First-principles data

Within HSE06+D3(BJ), N at an O vacancy near the interface of amorphous Al₂O₃ with SnO(001) (SnO side of interface 1, d = 2.7 Å) (remark: one site in one model; shallow levels aren't counted) is found to have a stable charge across the gap of SnO of -1 e.